DFT results

| Compound | Symmetry | Case | Method | Remark | Result |
|---|---|---|---|---|---|
| Nb2C | P-3m1 | r2SCAN structure | HSE06 | the lattice has imaginary phonons at 295 K in one or more functionals | (ρ₀λ)_a, constant mean free path 25.5 ×10⁻¹⁶ Ω m²; ρ₀λ product along c (constant mean free path approximation) 21.8 ×10⁻¹⁶ Ω m²; ρλ (constant λ, from direction-averaged σ) 24.1 ×10⁻¹⁶ Ω m² |
| amorphous In-Ga-Zn-O (In:Ga:Zn = 1:1:2) | - | O atom (bonded to 2 In and 1 Zn; to 2 In and 2 Zn without the defect; 2.41 Å from the defect) at an O vacancy holding two H (charge 0; as two H on metals; the missing O was bonded to 1 In and 3 Zn; nearest metals Zn at 1.8 Å, In at 2.1 Å, Zn at 2.1 Å, Zn at 2.6 Å and Zn at 3.5 Å) | r²SCAN | not checked against measurements; a learned potential made the glass; with the core hole its sign may differ | initial-state O 1s core-level shift (CLS) from the mean O binding energy in the defect-free film -0.12 eV; initial-state O 1s core-level binding energy shift relative to the same atom in the defect-free structure 0.06 eV |
| α-cristobalite SiO2(101) with 4.9 single silanols per nm² | - | C atom (in C7H15N2, which has no bond to the surface; bonded to H and 2 C) of reacted N,N'-dimethyl-2,4-pentanediimine (enamine) (turned into C7H15N2 (with H from the slab, with no bond to the surface)), coverage 0.61 per nm² | r²SCAN+rVV10 | other products may be lower | d_C-H 1.08 Å; shortest C–C bond length 1.39 Å; C-C bond length (max) 1.41 Å; height h above the top non-H atom of the adsorbate-free slab 1.7 Å |
| Ni in place of one Ru atom 0.7 Å below the Ru(10-10) surface | - | - | RPBE on rescaled rev-vdW-DF2 geometries | the same calculation in rev-vdW-DF2 missed its lab check on pure metals | substitution energy E_sub (Ni from FM bulk Ni, Ru to bulk Ru) 0.02 eV; seg. energy (ref. like site at depth 4.6 Å, negative favors this site) -0.26 eV |
| InGaZnO4 | P2/m | vacancy of Zn, with its cations ordered, net spin 0 μB at charge 0 and 1 μB at charge -1, in a metastable form at charge 0 | DD-r²SCAN | one charge is never the lowest (negative U); may be a broken-symmetry spin state; the carrier changes its orbital on the way; such barriers missed their lab check, and real ones can be far lower | Marcus activation energy for hole capture by the defect in charge state -1 0.01 eV |
| bulk SiGe (F-43m) in which 0.926% of the silicon sites are occupied by indium (impurity density 2.2×10²⁰ cm⁻³) | - | ordered alloy, periodic array of neutral dopants, at the undoped r2SCAN lattice, no spin-orbit coupling | r²SCAN | not checked against measurements | EV(doped) − EV(undoped) with the host cores aligned 0.063 eV; VBM spectral weight 92 %; In-projected weight of the valence-band edge 2.5 %; ΔEC on doping (host-core aligned) 0.016 eV; conduction-band-edge spectral weight after doping 99 %; In character of the CBM 0.3 % |
| dissociation of an isolated CFBrI2 molecule into CBrI2 and F⁻ upon capture of a free electron | - | - | B2GP-PLYP-D3(BJ)//ωB97X-D3(BJ) | not checked against measurements | thermochemical threshold Eth(0 K) 0.84 eV |
| bare (001) surface of monoclinic HfO2 | - | surface Hf atom (bonded to 6 O; 0.9 Å below the adsorbate-free surface's top heavy atom) beside reacted HBr (split into Br (on Hf) and H (on O)), coverage 0.95 per nm² | PBEsol ΔSCF on r²SCAN+rVV10 geometries | its lab check passed, but had no case like this; the surface is metastable, as it has a lower form; other products may be lower; less sure for a transition metal in a compound | Hf 4f7/2 CLS relative to the substrate component 0.05 eV |
| WCl6* + SiH3* → WCl5* + SiH3Cl* on tetragonal WSi2(112) (Si termination) | - | - | harmonic transition-state theory on rev-vdW-DF2 | this method missed its lab check on barriers; no saddle, as the path falls straight to the products | 200 °C forward rate constant per site at unit coverages, log10(k/s⁻¹) 9.2; 300 °C forward rate constant per site at unit coverages, log10(k/s⁻¹) 9.5; 400 °C forward rate constant per site at unit coverages, log10(k/s⁻¹) 9.7; log10 of the reverse rate constant in s⁻¹ at 300 °C, per site at unit coverages 6.9 |
| gas-phase reaction HfCl4 + SiF(OSiH3)3 → HfCl3F + SiCl(OSiH3)3 | - | second reactant: a molecular model of a fluoride; surface modeled: silica | transition-state theory with Eckart tunneling on PBE0-D3(BJ)//ωB97X-D3(BJ) | not checked against measurements; another of the model's groups binds in the highest saddle, which may lie too low | log10 of the high-pressure-limit rate constant (cm³ molecule⁻¹ s⁻¹) at 100 °C -23.4; log10 of the high-pressure-limit rate constant (cm³ molecule⁻¹ s⁻¹) at 200 °C -21.9; log10 of the high-pressure-limit rate constant (cm³ molecule⁻¹ s⁻¹) at 300 °C -20.9; log10 of the high-pressure-limit rate constant (cm³ molecule⁻¹ s⁻¹) at 400 °C -20.1 |
| 12-formula-unit anatase TiO2 cell containing 1 Mg_Ti and 1 oxygen vacancy (V_O) | - | lowest arrangement found, stress-free | LDA | the same calculation in r2SCAN+rVV10 missed its lab check; these methods wrongly put other TiO2 phases below rutile | total energy with respect to the rutile phase -25.8 meV per formula unit |
| the reaction CH3N(CH)CH3* → CH3N(CH)CH2* + H* on Ni-terminated δ-Ni2Si(100) (axes b < a < c) | - | - | optB88-vdW//rev-vdW-DF2 | the same calculation in rev-vdW-DF2 missed its lab check | Ea from the adsorbed reactant 0.79 eV |
| a-InZnO (In:Zn = 1:3) | - | Zn atom (bonded to 4 O; 3.74 Å from the defect) at an O vacancy holding one H (charge -1; as H on metal; the missing O was bonded to 1 In and 3 Zn; nearest metals Zn at 1.5 Å, Zn at 1.8 Å, In at 2.0 Å, Zn at 2.5 Å and Zn at 3.1 Å) | LAK on r²SCAN geometries | such values missed their lab check; a learned potential made the glass; it may ionize in a larger cell; metals trap two of the electrons, and in HSE06 such forms are almost never as stable as charge +1 | ⁶⁷Zn NQCC (C_Q) -22.5 MHz |
| Re(0001) with a terrace Br coverage of 1.0 nm⁻² | - | etch step *ReBr2 + *Br → ReBr3(g) (the Re is an adatom, and takes Br from the terrace), 1.05 nm² cell | rev-vdW-DF2//r²SCAN+rVV10 | not checked against measurements | ETS − E_intermediate 1.30 eV; ETS − E_intermediate for the reverse step 0.26 eV |
| bare W(110) | - | bis(2,4-dimethylpentadienyl)ruthenium adsorbed, 1.13 nm² cell, gas at 10 Pa | transition-state theory on rev-vdW-DF2//r²SCAN+rVV10 | this method missed its lab check on desorption; crowded by its periodic images; the adsorbed molecule has a nearly broken bond | base-10 logarithm of the equilibrium fractional coverage of the intact adsorbate at 250 °C, without reactions 0.0 |
| SiC | F-43m | shear displacement of 1/6[11-2] across the (111) slip plane, in the glide set | LDA on r²SCAN geometries | not checked against measurements | unstable stacking energy, atoms relaxed only perpendicular to the fault plane 3009 mJ/m²; generalised stacking fault energy at complete slip, with relaxation restricted to the normal direction -0.7 mJ/m² |